Q: What does optB88-vdW//rev-vdW-DF2 give for CF₂(ads) → CF(ads) + F(ads) on the Cu(111) surface (remark: the same calculation in rev-vdW-DF2 missed its lab check)?
A: The activation energy (Ea) relative to the adsorbed reactant state is 0.67 eV.

Task: estimate the r²SCAN+rVV10 result for the ligand transfer F* + SiCl4 → Cl* + SiFCl3, which hands Cl to a top La atom (originally bonded to 9 F; already with 1 Cl in place of as many F) on LaF3(0001) (1.33 nm² cell) (remark: other bonds change too).
Answer: ΔE_ZPE for the barrier measured from the adsorbed state 0.01 eV, ΔZPE of the transition state relative to the separated reactants 0.03 eV and zero-point energy correction to the reaction energy, from separated reactants to separated products 0.02 eV

Q: What does HSE06-D3//r²SCAN+rVV10 give for Ta(NMe2)5 adsorbed on hydroxylated monoclinic HfO2(-111), with 2.3 terminal OH and 2.3 bridging OH per nm² (coverage 0.76 per nm², reacted: TaC10H31N5 (with H from the surface, on Hf and O)) (remark: not checked against measurements; other products may be lower)?
A: The energy of reactive adsorption from the gas phase, negative for exothermic adsorption is -2.50 eV.

Q: What does r2SCAN meta-GGA give for an O atom (bonded to 3 In; 3.78 Å from the defect) at an O vacancy (charge +2; the missing O was bonded to 2 In and 1 Ga; nearest metals In at 2.6 Å, In at 2.6 Å, Zn at 2.8 Å, In at 2.9 Å and Ga at 3.1 Å) in a-InGaZnO₄ cooled at a rate of 270 × 10¹² K/s (remark: not checked against measurements; a learned potential made the glass; without the cell's charged background, about 0.2 eV higher per unit of positive charge; with the core hole its sign may differ)?
A: The initial-state chemical shift of the O 1s binding energy from its mean in the defect-free film is -0.31 eV and the initial-state ΔBE(O 1s) vs. the same atom without the defect is 0.16 eV.